Computed values

crystal & symmetry & theory & result \\
\hline
NiCu3 & P-6m2 & r²SCAN & states at the Fermi level per eV per atom of its element (Ni 3d) 0.91; states at the Fermi level per eV per atom of its element (Cu 3d) 0.099 \\
C10H10F2N2O4 & P21 & HSE & calculated band gap 4.91 eV \\